compound & system & method & remark & mean harmonic wavenumber weighted by IR intensity [cm⁻¹] & Morse-estimated fundamental ν01 [cm⁻¹] & ω_harm (D in place of H) [cm⁻¹] \\
\hline
Si(100)-p(2×2) (clean, buckled dimers) & band of the symmetric C-H stretch of CH3 bonded to Si (3 modes per cell) at the reacting site after the step SiMe3Cl → SiMe3* + Cl*, 1.2 nm² per periodic cell & r²SCAN+rVV10 & the product may have lower forms & 3005 & 2877 & 2158 \\